DFT results

ferroelectric NaNO$_2$ by r2SCAN -> density 2.21 g/cm³, energy above competing phases 29 meV/atom, cohesive energy 3.82 eV/atom [observed: density 2.168 g/cm³ (β, 298 K)]